Compound	System	Theory	Remark	Bond length F-Ge (at the defect, 64-site cell, one k-point) [Å]
diamond-cubic Ge	vacancy–F defect pair (V_Ge–Fᵢ), at the experimental lattice parameters, q = -1, point group C1, nearly Cs	GGA-PBEsol	the ground state's spin is unsure; another spin is lower in r2SCAN	1.821